IrCoGeSi(100) surface (P21), d_slab = 18.4 Å | LDA | density of states within about 0.2 eV of the Fermi level: 0.583 states/eV per atom
AgCu2Sn (Ama2) | PET-OMat-S (machine-learned potential) (remark: without LO-TO splitting) | top optical phonon: 186 cm-1
Hf2ZrTi2N5 (C2/m) | r2SCAN | density of states within about 0.4 eV of the Fermi level: 0.383 states/eV per atom
SnGeSSe3 (P3m1), Ta_{Sn}, -1.6% biaxial strain in the (0001) plane, 1/4 doping | PBE+D3(BJ) | substitution energy: -1.27 eV
CsLiBr2 (P4/nmm), (100) surface, 10.5 Å film | PBE | ionization energy: 6.00 eV
IrCu (R-3m) | PBE | density of states within about 0.4 eV of the Fermi level: 0.979 states/eV per atom
CdS, thin (11-20)-oriented layer, t ≈ 8 Å, outermost S atoms replaced with Se | PBE | mean distance to the nearest neighbour: 2.562 Å | height between the outermost atoms: 6.978 Å | distance from a replaced site to the nearest atom of the rest of the film: 2.598 Å
Zn5Se4Te (R3m), (11-20) surface, 8.0 Å film | LDA | mean distance to the nearest neighbour: 2.392 Å | distance between the film's outermost nuclei: 6.993 Å | shortest distance between two atoms: 2.359 Å
HfZrCN (R3m), neutral N vacancy, 28-atom cell, from the pure elements | PBEsol | defect formation energy: 3.29 eV
Si4C3Ge (P-4m2), neutral V_{Ge}, 32-atom supercell, elemental reference states | PET-OMat-S (machine-learned potential) | defect formation energy: -2.31 eV
YB2C2 (P4/mbm), Ta_{Y}, 1 out of 8 | PBEsol | density of states within about 0.4 eV of the Fermi level: 0.153 states/eV per atom
SnSiGe2O8 (P2) | PBEsol | bulk modulus: 237 GPa
BaSe2 (C2/c) | MS2 (remark: doubtful: it includes the strain energy of another functional's geometry) | energy of formation: -1.54 eV/atom
Co3NiCu2 (C2/m) | SevenNet-0 (machine-learned potential) | lowest optical phonon at the zone centre (negative if imaginary): 112.7 cm⁻¹
PbCaO2(100) surface (Pmma), d_slab = 9.8 Å | PBE | mean distance to the nearest neighbour: 2.308 Å | distance between the film's outermost nuclei: 7.672 Å | shortest distance between two atoms: 2.249 Å
TiRuAgAl(110) surface (F-43m), d_slab = 6.6 Å | PET-OMAD-S (machine-learned potential) | surface energy: 1.67 J/m2